Computed values

formula, method, static relative permittivity, measured
ordered inverse spinel Mg₂TiO₄, hybrid DFT (HSE06), 14.5, Mg2TiO4 (Fd-3m): static permittivity 16 (ceramic)